Calculated properties

PET-OMat-S (machine-learned potential) predicts that V$_{3}$TaO$_{8}$ (space group Cmmm) has a mean atomic volume of 11 Å³/atom. DFT-PBE gives HfMgN$_{2}$ (space group I$\bar{4}$2d) a mean atomic volume of 14 Å³/atom. PET-MAD-S 1.6+D3(BJ) (machine-learned potential) gives SnSSe (space group P2/m) a polycrystalline shear modulus in the Voigt-Reuss-Hill approximation of 19.49 GPa and an aggregate Young's modulus Y (VRH) of 49.66 GPa. DFT-r2SCAN gives Zr2TaNbN4 (space group P-6m2) (-0.75% biaxial strain in the (11-20) plane) a near-Fermi-level density of states (DOS, window half-width ≈ 0.2 eV) of 0.394 states/eV per atom. RPBE predicts that CdPbSeTe (space group R3m) (at 8 GPa) has a mean atomic volume of 27 Å³/atom. PBE+D3(BJ) predicts that 1T-SnSe2 (space group P-3m1) has a calculated E$_{gap}$ of 0.3 eV. Experimentally, it has a band gap of 1.0 eV. DFT-PBE predicts that NbTaY$_{2}$O$_{8}$ (space group Immm) (at 20 GPa) has a calculated smallest valence-to-conduction band gap at the same k-point of 2.620 eV. PET-OMat-S (machine-learned potential) gives RuCoSi4 (space group P4/mmm) a mean atomic volume of 14 Å³/atom. DFT-PBE predicts that GeZnO2 (space group R-3m) has a density of 5.938 g/cm^3, a mean nearest-neighbor separation of 2.241 angstrom, a lattice constant a of 3.209 angstrom, a c-axis length of 15.99 angstrom and a Ge-site bond length averaged over the 6 nearest neighbours of 2.376 angstrom. GW (G0W0 from PBE) predicts that tetragonal SiS2 (space group I-42d) (+1.5% biaxial strain in the (001) plane, other dimensions held) has a calculated smallest valence-to-conduction band gap at the same k-point of 4.332 eV. DFT-r2SCAN gives NiCo$_{2}$Ru$_{3}$ (space group P$\bar{3}$m1) (at the lattice parameters of Fe$_{3}$Co$_{2}$Ni) a net spin moment of 0.8 μB/atom. DFT-PBE gives L12 FePd3 (space group Pm-3m) a density of 10.60 g/cm^3, a mean nearest-neighbor separation of 2.749 angstrom, a lattice constant a of 3.888 angstrom and a Fe-site bond length averaged over the 12 nearest neighbours of 2.749 angstrom. When it is measured, a = 3.852 Å (AuCu3 type, 296 K, ordered, about 12% Pd on Fe sites, neutron powder diffraction). DFT (LDA) gives K2NiF4-type Ca$_{2}$SiO$_{4}$ (ε$_{biax}$ = +1% in the (110) plane) (remark: doubtful) a harmonic mean of the directional hole effective masses of 1.074 m₀. r2SCAN+rVV10 gives IrPt2NiSi2 (space group R-3m) (at 4 GPa) a near-Fermi-level density of states (DOS, window half-width ≈ 0.2 eV) of 0.580 states/eV per atom. DFT-PBE gives CoFe$_{3}$B$_{2}$ (space group Fmm2) a mean atomic volume of 9 Å³/atom. TPSS predicts that Ru$_{2}$WNb$_{2}$Ta (space group P4mm) (ε$_{biax}$ = -0.75% in the (110) plane) has a near-Fermi-level density of states (DOS, window half-width ≈ 0.2 eV) of 0.805 states/eV per atom. SevenNet-l3i5 (machine-learned potential) predicts that orthorhombic CrLuO$_{3}$ (remark: not the ground state) has a softest optical mode frequency at q = 0 (negative if unstable) of 66.85 cm^-1. DFT (LDA) predicts that AlGaSb$_{2}$ (space group R3m) has an elastic tensor component C$_{33}$ of 112.2 GPa, an elastic tensor component C$_{44}$ of 29.48 GPa, a ν$_{H}$ of 0.253, an estimated Vickers hardness (empirical correlation) of 5.017 GPa, a polycrystalline longitudinal sound velocity of 4.470 km/s and a shear sound speed (polycrystalline) of 2.571 km/s. In experiments on Al0.5Ga0.5Sb (alloy, F-43m), the Knoop hardness is 335 kgf/mm² (polycrystal). DFT-PBEsol predicts that GaCuO$_{2}$ (space group R3m) (ε_[1$\bar{1}$00] = +1%, uniaxial) has a lattice constant a of 3.266 angstrom, a c-axis length of 15.57 angstrom, a density of 5.773 g/cm^3, a mean nearest-neighbor separation of 1.898 angstrom, a min. Cu–1NN distance of 1.944 angstrom and a first-shell Cu bond distance (max.) of 1.958 angstrom. Experiment gives unstrained GaCuO2 (R-3m) a density of 6.034 g/cm³ (X-ray). GW (G0W0 from PBE) predicts that PtSr$_{2}$SeO$_{6}$ (space group C2/m) has a calculated smallest valence-to-conduction band gap at the same k-point of 4.178 eV. PET-OMAD-S (machine-learned potential) predicts that PdMoGe (space group P4/nmm) has an enthalpy of formation of -0.2 eV/atom. PBE+D3(BJ) gives ZrHfS$_{4}$ (space group C2/m) (ε$_{biax}$ = -1% in the (100) plane) a mean atomic volume of 21 Å³/atom. EAM (force field) predicts that MoWZr (space group Imma) (ε$_{biax}$ = +0.5% in the (001) plane) has a mean atomic volume of 18 Å³/atom. rVV10 gives NbPtS2Se2 (space group C2/m) a density of 6.396 g/cm^3, a mean nearest-neighbor separation of 2.517 angstrom, a lattice constant a of 13.02 angstrom, a unit cell dimension b of 3.620 angstrom, a c-axis length of 6.245 angstrom and a β angle of the conventional unit cell of 115.9 deg.